the transition state of the gas-phase protolysis RhCl3 + CH3C(O)OH → Rh(CH3C(O)O)Cl2 + HCl, triplet path / ωB97X-D3(BJ) / magnitude of the imaginary wavenumber: 595 cm^-1 / sum of Hirshfeld atomic charges Σq over the fragment from reactant 1: 0.03 e / summed atomic spin populations Σρ_spin of the reactant 1 fragment: 1.85
WO2Cl2 + HF → WO(OH)Cl2F addition transition state in the gas phase, on the S = 0 spin surface / ωB97X-D3(BJ) / magnitude of the imaginary wavenumber: 1021 cm^-1 / sum of Hirshfeld atomic charges Σq over the fragment from reactant 1: 0.11 e
saddle point for the gas-phase Ta(CH3O)5 + SiH4 → Ta(CH3O)4(SiH3) + CH3OH silylation reaction, on the S = 0 spin surface / ωB97X-D3(BJ) / magnitude of the imaginary wavenumber: 1177 cm^-1 / internuclear distance R(Ta–H) of the additional bond between the two reactant fragments: 2.11 Å / bond order (Mayer) of the additional Ta···H bonding interaction between the reactants: 0.15 / sum of Hirshfeld atomic charges Σq over the fragment from reactant 1: 0.11 e